Simulation summary

LaNiAgGa in R3m; DFT (PBEsol); C13 64.15 GPa; C33 97.30 GPa; C44 28.63 GPa; Hill-averaged Poisson ratio 0.354; longitudinal wave speed cL in a polycrystal 3.923 km/s; polycrystalline transverse sound velocity 1.863 km/s
InB4P4Sb in #82; DFT (PBEsol); C13 80.47 GPa; C33 229.9 GPa; C44 118.8 GPa; Hill-averaged Poisson ratio 0.196; Vickers hardness predicted by an empirical model 14.63 GPa; longitudinal wave speed cL in a polycrystal 7.522 km/s
LiBeP in R-3m; DFT (PBEsol); C13 26.71 GPa; C33 118.0 GPa; C44 46.94 GPa; Hill-averaged Poisson ratio 0.184; longitudinal wave speed cL in a polycrystal 8.452 km/s; polycrystalline transverse sound velocity 5.259 km/s
MgCd2Zn3S6 (magnesium cadmium zinc sulfide) in #156; DFT (PBEsol); C13 45.85 GPa; C33 122.5 GPa; C44 19.57 GPa; Hill-averaged Poisson ratio 0.344; longitudinal wave speed cL in a polycrystal 4.889 km/s; polycrystalline transverse sound velocity 2.387 km/s
aluminum monoxycarbide in #166; DFT (PBEsol); C13 84.66 GPa; C33 404.5 GPa; C44 107.7 GPa; Hill-averaged Poisson ratio 0.230; longitudinal wave speed cL in a polycrystal 10.32 km/s; polycrystalline transverse sound velocity 6.116 km/s
CaPdTe (calcium palladium telluride) in #187; rev-vdW-DF2; C13 19.87 GPa; C33 81.83 GPa; C44 13.39 GPa; Hill-averaged Poisson ratio 0.394; longitudinal wave speed cL in a polycrystal 3.605 km/s; polycrystalline transverse sound velocity 1.508 km/s
ordered ScTlS0.5Se1.5 in #156; DFT (PBEsol); C13 33.00 GPa; C33 99.80 GPa; C44 29.16 GPa; Hill-averaged Poisson ratio 0.263; longitudinal wave speed cL in a polycrystal 3.684 km/s; polycrystalline transverse sound velocity 2.088 km/s
ZrOHI in #166; rVV10; C13 15.95 GPa; C33 63.47 GPa; C44 9.49 GPa; Hill-averaged Poisson ratio 0.291
RuPdNi2 intermetallic in #123; HISS (remark: doubtful: a missing or small moment may come from starting with too little spin, or none); C13 209.5 GPa; C33 278.7 GPa; C44 153.9 GPa
SrCa2TeO6 in #148; DFT (PBEsol); C13 55.03 GPa; C33 168.4 GPa; C44 52.62 GPa; Hill-averaged Poisson ratio 0.276; longitudinal wave speed cL in a polycrystal 6.236 km/s; polycrystalline transverse sound velocity 3.466 km/s
ordered Mg0.5Cd0.25Zn0.25O in #121; DFT (PBEsol); C13 109.8 GPa; C33 132.5 GPa; C44 59.33 GPa; Hill-averaged Poisson ratio 0.367; longitudinal wave speed cL in a polycrystal 5.964 km/s; polycrystalline transverse sound velocity 2.732 km/s
CaHgZn2Te4 (calcium mercury zinc telluride) in #82; DFT (PBEsol); C13 35.24 GPa; C33 45.17 GPa; C44 11.50 GPa; Hill-averaged Poisson ratio 0.391; longitudinal wave speed cL in a polycrystal 3.079 km/s; polycrystalline transverse sound velocity 1.300 km/s